Simulation summary

With DFT-LDA, we obtain for BaMoS3 (P63/mmc) (+1.6% biaxial strain in the (11-20) plane) a density of states N(E) averaged over approximately EF ± 0.2 eV of 0.511 states/eV per atom, a DOS spin polarization near EF of 38.05 % and a maximum spin magnetic moment on a single atom of 1.021 μB.

Calculations on ordered GaP0.2As0.8 (R3m) with DFT (PBEsol) yield an electron band mass of 0.03 m_0.

With DFT-LDA, we obtain for SnGe (F-43m) (+3% biaxial strain in the (001) plane) a calculated bandgap of 0.0 eV.

Calculations on MnSe (R-3m) with DFT (PBEsol) yield a lattice parameter a of 3.752 Å, a unit-cell edge length c of 9.150 Å, a mass per unit volume of 5.979 g/cm^3, an average nearest-neighbor distance ⟨dNN⟩ of 2.649 Å, a min. Se–1NN distance of 2.649 Å and a longest Se–neighbour distance in the first coordination sphere of 2.649 Å. Experiment gives MnSe (cubic, Fm-3m) a density of 5.45 g/cm³ (298 K).

With DFT-LDA, we obtain for TiSnO4 (Pnc2) (remark: doubtful) a hole conductivity effective mass (directional harmonic mean) of 2.305 m_0.

Calculations on ordered HgS0.6Te0.4 (I4/mmm) with PET-OMat-S (machine-learned potential) yield a cell volume per atom of 25 A^3/atom.

With SevenNet-0 (machine-learned potential), we obtain for Sc3InBN5 (R3m) a lowest ω_opt(Γ) (< 0 if imaginary) of -782.8 cm⁻¹.

Calculations on a free-standing 2D crystal of MoSe2 with DFT (PBE) yield an E_vac − E_CBM of 3.7 eV.

With Vashishta (force field), we obtain for wurtzite InP ((0001) biaxial strain, ε = +2%) an energy difference ΔE with respect to the unstrained lattice of 7.051 meV per atom and a ⟨σ∥⟩ (tension positive) of 2.109 GPa.

Calculations on Al2GaAs3 (I-4m2) ((110) biaxial strain, ε = +2%) with GFN1-xTB (tight binding) (remark: without LO-TO splitting) yield a highest Γ-point phonon frequency of 347 cm⁻¹.

With DFT (PBEsol), we obtain for Sr2NbTiO6 (P4/mmm) (-3% biaxial strain in the (110) plane) a lattice parameter a of 3.951 Å, a unit-cell edge length c of 7.678 Å, a mass per unit volume of 5.715 g/cm^3, an average nearest-neighbor distance ⟨dNN⟩ of 2.090 Å, a min. O–1NN distance of 1.899 Å and a longest O–neighbour distance in the first coordination sphere of 1.976 Å.

Calculations on a free-standing 2D crystal of PbSe (+1% in-plane uniaxial strain perpendicular to the shortest lattice vector, other dimensions fixed) with DFT (PBEsol) yield a hole conductivity effective mass (directional harmonic mean) of 0.120 m_0, an energy difference ΔE with respect to the unstrained lattice of 0.720 meV per atom and a uniaxial stress as force per unit width (positive for tension) of 0.516 N/m.

With DFT (PBE), we obtain for In2AlGaO6 (R3) ((0001) biaxial strain, ε = -3%) a calculated bandgap of 2.2 eV.

Calculations on KNaH2Te2 (Pm) (+3.6% uniaxial strain parallel to [010]) with PET-MAD-S 1.6 (machine-learned potential) yield an energy difference ΔE with respect to the unstrained lattice of 1.224 meV per atom and an axial stress under uniaxial loading (tensile positive) of 0.394 GPa.

With HSE06@PBE, we obtain for ordered CdS0.875Se0.125 (P3m1) a calculated bandgap of 1.5 eV.

Calculations on Zn2SnGeO6 (C2/m) (-2% uniaxial strain parallel to [001]) with rigid-ion Morse (force field) yield a cell volume per atom of 11 A^3/atom.